Computed values

According to LDA, the (010) surface of PtAg (Pmmn) (4.7 Å film) has an electron work function of 5.68 eV. At the HSE level, the (110) surface of Au5Ga2Ge2 (C2/m) (10.5 Å film) shows a density of states within about 0.2 eV of the Fermi energy of 0.266 states/eV per atom. At the r²SCAN level, Pb at the Au position in tetragonal TiAu2 (I4/mmm) (sublattice concentration 1/18) shows a lattice constant a of 3.460 Å, a lattice parameter c of 8.653 Å, an average distance from the dopant site to its 10 nearest neighbors of 2.914 Å and a volumetric strain based on volume per atom of 2.326 %. At the GGA-PBEsol level, a neutral Cu vacancy (site 1 of 2) in tetragonal Zr4FeCu3 (P4/mmm) (32-atom host supercell) (remark: doubtful) shows a M_tot per cell of 1.612 Bohr magnetons. According to HSE06+D3(BJ), a neutral Nb vacancy in monoclinic NbTeBr3 (P2/c) (40-atom host supercell) has a theoretical width of the largest electronic gap close to E_F of 0.963 eV, a theoretical electronic gap between occupied and empty levels of 0.963 eV, a M_tot per cell of 1 Bohr magnetons and a highest spin moment of any atom of 0.411 Bohr magnetons. At the TASK level, tetragonal Mn2Pd12BiSb (I4/mmm) shows a total magnetic moment per atom of 0.63 μ_B/atom. According to r²SCAN, a neutral Al vacancy in hexagonal Hf4ZnAlN2 (P-6m2) (32-atom host supercell) has an average nearest-neighbor outward relaxation at the defect site of -0.011 Å and a largest host-atom relaxation distance of 0.057 Å. At the WC level, tetragonal Li2MgTiO4 (100) (I-4m2) (film thickness 6.0 Å) shows an electron affinity χ of 3.54 eV. At the r2SCAN+SOC level, Sn at the Pd position (11-fold site) in trigonal Pd2Ge (P31m) (sublattice concentration 1/18) (remark: doubtful: it includes the strain energy of another functional's geometry) shows a substitution energy E_sub of 1.72 eV. According to r²SCAN, Te at the As position (site 1 of 2) in rhombohedral Al7P5As2 (R3m) (sublattice concentration 1/8) has a lattice constant a of 3.923 Å, a lattice parameter c of 67.23 Å, an average distance from the dopant site to its 4 nearest neighbors of 2.651 Å and a volumetric strain based on volume per atom of 0.652 %. According to HISS, rhombohedral Ba4SSe3 (11-20) (R-3m) (film thickness 4.6 Å) has an electron affinity χ of 1.46 eV. According to PET-OMat-S (machine-learned potential), LaRh4Sn6 (I-42m) has a C44 of 45.06 GPa, a Poisson's ratio (Hill) of 0.304, a v_L (polycrystal) of 4.404 km/s, a shear sound speed (polycrystalline) of 2.337 km/s and a Debye temperature (elastic) of 277.4 K. According to r²SCAN, a neutral Pd-on-Mg antisite defect in tetragonal MgZrPd2 (P4/mmm) (32-atom host supercell) has a density of states within about 0.4 eV of the Fermi energy of 0.645 states/eV per atom. According to r²SCAN, trigonal TiPd7Cu4 (10-10) (P-3m1) (film thickness 3.7 Å) has a surface formation energy of 1.80 J/m^2. At the HSE level, a neutral Mo-on-Cu antisite defect in orthorhombic MoCuAl2 (Cmmm) (32-atom supercell, referenced to the pure elements) (remark: doubtful: it includes the strain energy of another functional's geometry) shows a formation energy of 1.06 eV. At the r²SCAN level, the (11-20) surface of Y2PTe (R-3m) (4.1 Å film) shows a theoretical energy gap of 0.00 eV. At the r²SCAN level, Cd at the Al position in orthorhombic Hf3AlN (Cmcm) (sublattice concentration 1/6) shows a density of states within about 0.4 eV of the Fermi energy of 0.474 states/eV per atom. At the HISS level, a neutral P vacancy in a sheet of ZrP2O6F2 (33-atom cell) (remark: doubtful) shows an IP of 8.35 eV. According to HSE, Fe at the Ti position in beta-Ti3Au (sublattice concentration 1/24) has an electron spin polarization in an energy window around E_F of -6.95 %, a M_tot per cell of 2.457 Bohr magnetons and a highest spin moment of any atom of 3.261 Bohr magnetons. At the r²SCAN level, monoclinic Ba3Ga2Si4 (110) (C2/m) (film thickness 7.9 Å) shows a density of states within about 0.2 eV of the Fermi energy of 0.400 states/eV per atom. At the HSE12 level, the (010) surface of Mg2Zn2S3Te (Cm) (8.0 Å film) shows an IP of 6.77 eV. At the r²SCAN level, Ca at the Sr position in tetragonal SrPdSn3 (I4mm) (sublattice concentration 1/5) shows a substitution energy E_sub of 0.54 eV. According to r²SCAN, monoclinic Cd4ZnHgS6 (Cm) has a strong-absorption onset (α = 10 μm⁻¹) of 2.847 eV, an extinction coefficient at 589 nm of 0.233, a real part of the complex refractive index at 193 nm of 2.365 and an extinction coefficient at 193 nm of 1.771. According to r2SCAN+rVV10, a neutral Cr-on-Ni antisite defect in tetragonal Cr2NiB2 (P4/mbm) (40-atom supercell, referenced to the pure elements) has a formation energy of -0.18 eV. According to LDA, tetragonal Co4PtAl5 (110) (P4/mmm) (film thickness 7.9 Å) has a total magnetic moment per atom of 0.03 μ_B/atom. At the PBEsol+D3(BJ) level, rhombohedral CaZnCdTeO6 (R3) shows a CBM effective mass of 0.29 m_0. According to HSE, monoclinic Pd2GeSi (100) (P2_1) (film thickness 14.8 Å) has a density of states within about 0.2 eV of the Fermi energy of 0.262 states/eV per atom. At the AM05 level, Ta at the Ru position in tetragonal RuAl2 (I4/mmm) (sublattice concentration 1/9) (remark: doubtful: it includes the strain energy of another functional's geometry) shows a substitution energy E_sub of 2.92 eV. At the GGA-PBEsol level, cubic GeP2 (Pa-3) shows a density of states within about 0.4 eV of the Fermi energy of 0.263 states/eV per atom. At the HSE level, a neutral Ga-on-Al antisite defect (next to 2 As and 2 P) in tetragonal GaAl4P2As3 (I-4m2) (50-atom host supercell) shows a theoretical width of the largest electronic gap close to E_F of 2.135 eV and a theoretical electronic gap between occupied and empty levels of 2.135 eV. At the GGA-PBEsol level, orthorhombic Ga2AlN2As (100) (Imm2) (film thickness 3.4 Å) shows an IP of 3.83 eV. According to r²SCAN, a neutral O vacancy (site 2 of 2) in orthorhombic ScCrO3 (Pnma) (40-atom host supercell) (remark: not the ground state) has a M_tot per cell of 24 Bohr magnetons and a highest spin moment of any atom of 2.583 Bohr magnetons.